{"compound": "rutile germanium dioxide", "space_group": "P42/mnm, no. 136", "system": "vanadium-for-Ge substitution, charge 0, spin 1/2, about D2h symmetry, nucleus: O with 2 Ge at 1.88 Å and 1 V at 1.92 Å, 1.92 Å from the atom with the most spin, mean of 2 alike", "method": "hybrid DFT (HSE06)", "¹⁷O A-tensor eigenvalue of smallest magnitude [MHz]": 3.30, "intermediate-magnitude principal value of the ¹⁷O hyperfine tensor [MHz]": 4.06, "principal component of A(¹⁷O) with the largest absolute value [MHz]": 6.09, "core-polarisation term of the isotropic ¹⁷O HFCC [MHz]": -2.62}
{"compound": "reaction Al(N(CH3)2)I2* → Al(N(CH3)2)I* + I* on Al-terminated D023-ZrAl3(110)", "method": "RPBE//rev-vdW-DF2", "remark": "this method puts whole depositions too far uphill", "Δ_rE for separately adsorbed species [eV]": -0.41}
{"compound": "amorphous gallium-zinc oxide (2:1 Ga:Zn)", "system": "O atom (bonded to 2 Ga and 1 Zn; 3.48 Å from the defect) at an O vacancy (charge 0; the missing O was bonded to 2 Ga and 2 Zn; nearest metals Zn at 1.6 Å, Zn at 1.6 Å, Ga at 1.9 Å, Ga at 2.5 Å and Ga at 3.5 Å)", "method": "LAK on r2SCAN geometries", "remark": "such values missed their lab check; a learned potential made the glass", "nuclear quadrupole coupling constant C_Q of ¹⁷O [MHz]": 4.77}
{"compound": "protonolysis reaction RhF6(g) + CH3SH(g) → Rh(CH3S)F5(g) + HF(g)", "method": "ωB97M-V//ωB97X-D3(BJ)", "remark": "this method missed its lab check on activation energies; DFT didn't confirm the whole path", "H(TS) − H(separated reactants) at 298 K, quartet path, step 2 of 2 [kJ mol⁻¹]": -224.0}